Computed values

formula  symmetry  case  functional  remark  result
MoNi2Si2  P4/mbm, No. 127  point defect As_Si, 1-in-12 replacement  DFT (LDA)  -  density of electronic states g(E) within roughly 0.4 eV on either side of the Fermi level 0.311 states/eV per atom
RhAl6Ge2  P31m, No. 157  -  optB88-vdW  -  density of electronic states g(E) within roughly 0.4 eV on either side of the Fermi level 0.237 states/eV per atom
In6GaTe6Se  Cm, No. 8  neutral point defect Vac_Te (site 4 of 6), supercell of 42 atoms  hybrid DFT (HSE06)  -  density of electronic states g(E) within roughly 0.4 eV on either side of the Fermi level 0.306 states/eV per atom
Mo6SnPb  Pm-3, No. 200  -  DFT-PBEsol  -  density of electronic states g(E) within roughly 0.4 eV on either side of the Fermi level 0.594 states/eV per atom; excess enthalpy over a mechanical mixture of Pm-3n Mo3Sn and Pm-3n Mo3Pb 1.080 meV atom⁻¹
Ta8CdRh23  P4/mmm, No. 123  -  DFT (r2SCAN)  -  density of electronic states g(E) within roughly 0.4 eV on either side of the Fermi level 0.572 states/eV per atom
Ca2Pt4CuSi3  P-4m2  -  hybrid DFT (HSE06)  -  density of electronic states g(E) within roughly 0.4 eV on either side of the Fermi level 0.426 states/eV per atom
W3B2  P4/mbm  P substituting for B, 1 in 12  SG4  -  density of electronic states g(E) within roughly 0.4 eV on either side of the Fermi level 0.466 states/eV per atom
Ti2WAl  Fm-3m, No. 225  point defect Hf_Ti, 1-in-16 replacement  optB88-vdW  -  density of electronic states g(E) within roughly 0.4 eV on either side of the Fermi level 0.686 states/eV per atom
In5N2As2Sb  Cm, No. 8  neutral point defect Vac_In (site 1 of 5), supercell of 30 atoms  DFT-PBEsol  -  density of electronic states g(E) within roughly 0.4 eV on either side of the Fermi level 0.287 states/eV per atom
Ni6Au2Sn4BiSb  P1  -  HISS  -  density of electronic states g(E) within roughly 0.4 eV on either side of the Fermi level 0.308 states/eV per atom; excess enthalpy over a mechanical mixture of Cm Ni3AuSn2Sb and Cm Ni3AuSn2Bi 0.449 meV atom⁻¹
MgPd2Ag  P4/mmm, No. 123  -  DFT (r2SCAN)  -  density of electronic states g(E) within roughly 0.4 eV on either side of the Fermi level 0.301 states/eV per atom
In5Se8  I-4m2, No. 119  point defect Sc_In (6-fold site), 1-in-10 replacement  r²SCAN+SOC  doubtful: the average over energy may be far from the value at the Fermi level itself, and can even change the other way  density of electronic states g(E) within roughly 0.4 eV on either side of the Fermi level 0.617 states/eV per atom